Calculated properties

## Cs2FeAsI (space group #46)
DFT-LDA results
net magnetization: 0.41 Bohr magnetons per atom